formula; space group; system; functional; remark; result
ordered Mg0.5Zn0.5O; P-4m2; neutral Mg monovacancy, 32 atoms/cell; PBE; -; "total spin moment per cell 2 μ_B; maximum local spin moment 0.337 μ_B"
ordered HfS0.25Se1.5Te0.25; Pm; neutral Se monovacancy (site 2 of 6), 24 atoms/cell; PBE+D3(BJ); doubtful: the moment doesn't fit the electron count, so bands are partly filled on this k-mesh; "total spin moment per cell 1.589 μ_B; maximum local spin moment 0.234 μ_B"
HfSiO4; I41/amd; Nb substituting for Hf, 25% Nb; PBE; -; total spin moment per cell 0.999 μ_B
C; Fd-3m; B substituting for C, 1 in 32; PBEsol; doubtful; "total spin moment per cell 0.253 μ_B; maximum local spin moment 0.021 μ_B"
La2Si3N4O3; P-421m; B substituting for Si (next to 4 N), 16.7% B; SCAN; -; "total spin moment per cell 1 μ_B; maximum local spin moment 0.166 μ_B"
PbSiC2; P3m1; Ga replacing Si (site 2 of 3), sublattice concentration 1/9; revPBE; doubtful; "total spin moment per cell 0.007 μ_B; maximum local spin moment 0.001 μ_B"
BN; P-6m2; S replacing N (site 1 of 2), sublattice concentration 1/18; HSEsol; -; total spin moment per cell 1 μ_B
GeSi2N4; Pm; Sb replacing Si (site 3 of 4), 12.5% Sb substitution; HSE06; doubtful: differences from other cells or methods may come from unequal k-meshes, smearings or other settings; "total spin moment per cell 0.000 μ_B; maximum local spin moment 0.000 μ_B"
ordered W0.5Mo0.5O3; P4/nmm; neutral O monovacancy (next to 1 Mo), 32 atoms/cell; PBE; doubtful; "total spin moment per cell 0.220 μ_B; maximum local spin moment 0.033 μ_B"
CsTlClI; P4mm; neutral I vacancy, 32-atom cell; PBEsol; doubtful; "total spin moment per cell 0.500 μ_B; maximum local spin moment 0.014 μ_B"
LiBr; I4/mmm; neutral Br vacancy, under +2% of biaxial strain in the (001) plane, 32-atom cell; LDA; -; "total spin moment per cell 1 μ_B; maximum local spin moment 0.143 μ_B"
Ca2PI; R-3m; Se substituting for I, 25% Se; r²SCAN; -; "total spin moment per cell 0.997 μ_B; maximum local spin moment 0.228 μ_B"